First-principles data

stannite Ag2CoS4Sn by HSE06 hybrid DFT -> a 5.506 angstrom, c lattice constant 12.15 angstrom, density ρ 4.702 g/cm³, avg. NN distance r_NN 2.410 angstrom, min. S–1NN distance 2.347 angstrom, first-shell S bond distance (max.) 2.561 angstrom
BaLaP2Pd2 (C2/m) by r2SCAN meta-GGA -> density of electronic states g(E) within roughly 0.4 eV on either side of the Fermi level 0.274 states/eV per atom